Simulation summary

Formula	System	Functional	Remark	Result
free-standing rock-salt (Fm-3m) MgO(100) slab with 9 cation layers	uncovered surfaces	r2SCAN+rVV10	not checked against measurements	spacing between cation layers 1 and 2 (counted from the surface, mean of both faces) 2.071 Å; spacing between cation layers 2 and 3 (counted from the surface, mean of both faces) 2.098 Å; spacing between cation layers 3 and 4 (counted from the surface, mean of both faces) 2.092 Å; spacing between cation layers 4 and 5 (counted from the surface, mean of both faces) 2.093 Å
free-standing α-Al2O3(10-10) thin film (corundum, R-3c, 4 cation layers)	indices in the a, b, c = 4.8, 4.8, 13.0 Å setting, adsorbate-free	r2SCAN+rVV10	not checked against measurements; the film left that phase as it relaxed, and what it became depends on the search	spacing between cation layers 1 and 2 (counted from the surface, mean of both faces) 1.318 Å; spacing between cation layers 2 and 3 (counted from the surface, mean of both faces) 1.698 Å
free-standing (01-11) film of 6 cation layers cut from hexagonal (P-3m1) La2O3	indices based on a 3.9 × 3.9 × 6.1 Å unit cell, 2×1 supercell, coverage of 1 H2O per 55 Å² on each side	r2SCAN+rVV10	not checked against measurements	spacing between cation layers 1 and 2 (counted from the surface, mean of both faces) 2.981 Å; spacing between cation layers 2 and 3 (counted from the surface, mean of both faces) 2.982 Å; spacing between cation layers 3 and 4 (counted from the surface, mean of both faces) 2.964 Å
a free-standing (111) film of 8 cation layers cut from non-polar orthorhombic (Pbcn) ZrO2	indexed on a 5.0 × 5.6 × 5.2 Å cell, bare	r2SCAN+rVV10	not checked against measurements; the Pbcn crystal isn't quite a minimum; it may have no barrier to the lower form; only metastable	spacing between cation layers 1 and 2 (counted from the surface, mean of both faces) 3.047 Å; spacing between cation layers 2 and 3 (counted from the surface, mean of both faces) 3.050 Å; spacing between cation layers 3 and 4 (counted from the surface, mean of both faces) 3.042 Å; spacing between cation layers 4 and 5 (counted from the surface, mean of both faces) 3.042 Å
freestanding HfO2 membrane with (010) faces and 6 cation layers, derived from the antipolar orthorhombic Pbca polymorph	ε_∥ = -1.5% (biaxial), both faces clean, (hkl) in the 10.0 × 5.2 × 5.0 Å setting	r2SCAN+rVV10	not checked against measurements	spacing between cation layers 1 and 2 (counted from the surface, mean of both faces) 2.588 Å; spacing between cation layers 2 and 3 (counted from the surface, mean of both faces) 2.652 Å; spacing between cation layers 3 and 4 (counted from the surface, mean of both faces) 2.630 Å
isolated slab with 16 metal-atom layers built from bulk P21/c Hf0.5Zr0.5O2 in the (110) orientation	bare, with alternating planes of hafnium and zirconium	r2SCAN+rVV10	not checked against measurements	spacing between cation layers 1 and 2 (counted from the face with the higher vacuum level) 1.263 Å; spacing between cation layers 2 and 3 (counted from the face with the higher vacuum level) 2.262 Å; spacing between cation layers 3 and 4 (counted from the face with the higher vacuum level) 1.448 Å; spacing between cation layers 4 and 5 (counted from the face with the higher vacuum level) 2.143 Å; spacing between cation layers 5 and 6 (counted from the face with the higher vacuum level) 1.498 Å; spacing between cation layers 6 and 7 (counted from the face with the higher vacuum level) 2.118 Å
free-standing fluorite (Fm-3m) CeO2(111) slab with 5 cation layers	NH3 uptake: 1 per 51 Å² per face	r2SCAN+rVV10	not checked against measurements	spacing between cation layers 1 and 2 (counted from the surface, mean of both faces) 3.119 Å; spacing between cation layers 2 and 3 (counted from the surface, mean of both faces) 3.136 Å
free-standing (100) film of 7 cation layers cut from body-centred tetragonal (P42/mnm) AlN	indices in the a, b, c = 5.3, 5.3, 3.1 Å setting, adsorbate-free	r2SCAN+rVV10	not checked against measurements	spacing between cation layers 1 and 2 (counted from the surface, mean of both faces) 2.497 Å; spacing between cation layers 2 and 3 (counted from the surface, mean of both faces) 2.607 Å; spacing between cation layers 3 and 4 (counted from the surface, mean of both faces) 2.627 Å